mTASK predicts that In2Ga2SSe3 in Pm has a mean electron mass of 0.26 electron masses.
HISS gives monoclinic ScBiO4 in P2/c, monoclinic a mean electron mass of 0.45 electron masses.
r²SCAN gives Pb3S2Se in C2/c (remark: doubtful) a mean electron mass of 0.17 electron masses.
GGA-PBEsol predicts that monoclinic Cs2SrSn2Se4 in C2/m, monoclinic has a mean electron mass of 0.32 electron masses.